Calculated properties

Formula	Symmetry	Functional	Remark	Mixing energy relative to Ti3Pd3Ge2Si and Ti3Pt3Ge2Si in the P-62m structure [meV per atom]
orthorhombic Pt2PdTi3Ge2Si	Amm2	DFT (LDA)	doubtful: it includes the strain energy of another functional's geometry	-4.774